Simulation summary

When Sr8Pd3Ag2 (Cmmm) is calculated with r²SCAN, the shortest Sr–Pd bond length is 3.21 Å and the shortest Sr–Ag bond length is 3.33 Å. We ran r²SCAN on BBrF4Sr (Pmn21) and found that its shortest B–F bond length is 1.39 Å, its shortest Sr–F bond length is 2.49 Å and its shortest Sr–Br bond length is 3.10 Å. We ran r2SCAN+rVV10 on Na4Sc3VTe8 (R-3m) and found that its shortest V–Te bond length is 2.85 Å, its shortest Sc–Te bond length is 2.92 Å and its shortest Na–Te bond length is 3.16 Å. When Ag4Au3In2 (C2/m) is calculated with r²SCAN, the Ag–Ag nearest-neighbor distance is 2.88 Å and the shortest Au–In bond length is 2.89 Å.